At the BEEF-vdW on rev-vdW-DF2 geometries level, an ordered monolayer of the alkene C10H20 (Si-H* + R-CH=CH2 → Si-CH2CH2R*, R = octyl) on (111) face of Si with one Si–H bond per top-layer atom (remark: this kind of calculation missed its lab check) shows a packing density with the lowest energy per molecule (out of 3.13, 3.91 and 5.21) of 3.91 molecules/nm².
At the LAK on r2SCAN geometries level, an In atom (neighbours O at 2.14, 2.17, 2.25, 2.27 and 2.64 Å; nearest metal Zn at 2.84 Å; 1.81 Å from the defect) with the most spin in its sphere at an O vacancy (charge +1; the missing O was bonded to 2 In and 1 Zn; nearest metals Zn at 1.7 Å, In at 1.8 Å, In at 2.3 Å, In at 3.3 Å and Zn at 3.6 Å) in indium zinc oxide (amorphous, 1 In per 2 Zn) (remark: a learned potential made the glass; this form is never the stable one in HSE06) shows a net s spin on the atom (in its PAW sphere) of 0.075 electrons, a net p spin on the atom (in its PAW sphere) of 0.073 electrons and a net d spin on the atom (in its PAW sphere) of 0.006 electrons.
At the HSE level, Cr on Si's site in α-quartz SiO2 in P3221 (charge 0, spin 1, about C2 symmetry, nucleus: Si with 4 O at 1.61 to 1.62 Å, 3.13 Å from the atom with the most spin, mean of 2 alike, the lower in isotropic coupling's size of 2 such) shows a net spin on the atom (in its Voronoi cell) of 0.005 electrons, a net s spin on the atom (in its PAW sphere) of 0.001 electrons, a net p spin on the atom (in its PAW sphere) of 0.002 electrons and a net d spin on the atom (in its PAW sphere) of 0.001 electrons.
At the r²SCAN level, interstitial H in ferroelectric LiNbO3 in R3c shows a Bader charge of the H atom (defect charge +1) of 0.60 e and a Bader charge of the H atom (defect charge -1) of -0.35 e.
According to r2SCAN-D4//ωB97X-D3(BJ), the gas-phase reaction HCl + Si(CH3)(OSiH3)3 → CH4 + SiCl(OSiH3)3 (second reactant: a molecular model of a methyl; surface modeled: a low-k organosilicate) (remark: not checked against measurements) has an activation enthalpy at 298 K (from separated reactants, singlet path) of 140.7 kJ/mol.
At the ωB97M-V//ωB97X-D3(BJ) level, the gas-phase dissociative ionization e⁻ + TaF5(NCMe) → TaF5⁺ + MeCN + 2 e⁻ (NCMe: acetonitrile) (remark: not checked against measurements) shows a thermochemical threshold energy at 0 K of 14.35 eV.
According to PBE0-D3(BJ), gaseous Ga(iPr-fmd)3 (iPr-fmd: N,N'-diisopropylformamidinato) has a dipole moment of 0.13 D, a HOMO energy of -5.56 eV, a calculated HOMO-LUMO gap of 5.34 eV, a zero-point energy of 1708.3 kJ/mol, a standard entropy at 298 K of 887 J/(mol K) and a harmonic wavenumber of the strongest infrared band of 1664 cm-1.
According to r²SCAN, Si substituting for Mo at the coincidence interface of tetragonal MoSi2(110) with bcc Ta(110) (substituting on the most open Mo site, one antisite atom per 1.06 nm², matched at 3:7 surface cells, rotated by 24.7°, Ta strained by 1.4% and -3.1%) (remark: not checked against measurements; an idealized interface, with no sites tried inside the Ta) has a segregation energy from a substitutional site in bulk MoSi2 (negative if bound) of -3.25 eV.